DFT results

Q: What does DFT-r2SCAN give for Y4CoGe8 (space group Pmm2)?
A: The mean Bader basin volume (Y) is 15.6 Å³, the mean Bader basin volume (Co) is 14.0 Å³ and the mean Bader basin volume (Ge) is 23.4 Å³.

Q: What does DFT-r2SCAN give for Ta3Si (space group I-4)?
A: The mean Bader basin volume (Ta) is 16.5 Å³ and the mean Bader basin volume (Si) is 17.8 Å³.

Task: estimate the DFT-r2SCAN result for Hf5Ge2Si2 (space group Cmce).
Answer: mean Bader basin volume (Hf) 15.0 Å³, mean Bader basin volume (Ge) 24.7 Å³ and mean Bader basin volume (Si) 21.0 Å³

Q: What does DFT-r2SCAN give for elpasolite Rb2KInF6?
A: The mean Bader basin volume (Rb) is 28.4 Å³, the mean Bader basin volume (K) is 17.4 Å³, the mean Bader basin volume (In) is 10.9 Å³ and the mean Bader basin volume (F) is 17.4 Å³.

Task: estimate the r2SCAN+rVV10 result for HgIn2ZrBr6 (space group R3).
Answer: mean Bader basin volume (Hg) 46.8 Å³, mean Bader basin volume (In) 29.9 Å³, mean Bader basin volume (Zr) 12.8 Å³ and mean Bader basin volume (Br) 38.4 Å³

Task: estimate the DFT-r2SCAN result for AgTiO3 (space group P-1).
Answer: mean Bader basin volume (Ag) 17.0 Å³, mean Bader basin volume (Ti) 7.1 Å³ and mean Bader basin volume (O) 12.6 Å³

Task: estimate the r2SCAN+rVV10 result for Pb2Np3S8 (space group C2/m).
Answer: mean Bader basin volume (Pb) 27.0 Å³, mean Bader basin volume (Np) 19.2 Å³ and mean Bader basin volume (S) 31.9 Å³

Task: estimate the DFT-r2SCAN result for Sc7Ni3 (space group P63mc).
Answer: mean Bader basin volume (Sc) 15.5 Å³ and mean Bader basin volume (Ni) 30.2 Å³

Q: What does r2SCAN+U+rVV10 give for KMnIn2Cl5 (space group Cmc21)?
A: The mean Bader basin volume (K) is 20.4 Å³, the mean Bader basin volume (Mn) is 12.9 Å³, the mean Bader basin volume (In) is 29.9 Å³ and the mean Bader basin volume (Cl) is 31.4 Å³.

Task: estimate the DFT-r2SCAN result for Ba2ZnGa3Al4 (space group P-4m2).
Answer: mean Bader basin volume (Ba) 26.1 Å³, mean Bader basin volume (Zn) 22.5 Å³, mean Bader basin volume (Ga) 28.3 Å³ and mean Bader basin volume (Al) 16.4 Å³

Q: What does DFT-r2SCAN give for RuV3S6 (space group P-1)?
A: The mean Bader basin volume (Ru) is 13.7 Å³, the mean Bader basin volume (V) is 9.1 Å³ and the mean Bader basin volume (S) is 20.6 Å³.

Task: estimate the r2SCAN+rVV10 result for SnAsSe4 (space group C2/m).
Answer: mean Bader basin volume (Sn) 16.3 Å³, mean Bader basin volume (As) 16.3 Å³ and mean Bader basin volume (Se) 28.9 Å³

Q: What does DFT-r2SCAN give for NbZn7 (space group Fm-3m)?
A: The mean Bader basin volume (Nb) is 15.9 Å³ and the mean Bader basin volume (Zn) is 14.7 Å³.

Q: What does DFT-r2SCAN give for WPd3Pt4 (space group I4/mmm)?
A: The mean Bader basin volume (W) is 12.5 Å³, the mean Bader basin volume (Pd) is 14.3 Å³ and the mean Bader basin volume (Pt) is 16.5 Å³.

Q: What does r2SCAN+rVV10 give for Y4GeSbSe2 (space group P2/m)?
A: The mean Bader basin volume (Y) is 16.3 Å³, the mean Bader basin volume (Ge) is 35.0 Å³, the mean Bader basin volume (Sb) is 39.0 Å³ and the mean Bader basin volume (Se) is 33.4 Å³.

Q: What does DFT-r2SCAN give for La3AuSiS7 (space group P63)?
A: The mean Bader basin volume (La) is 20.9 Å³, the mean Bader basin volume (Au) is 19.9 Å³, the mean Bader basin volume (Si) is 5.5 Å³ and the mean Bader basin volume (S) is 27.1 Å³.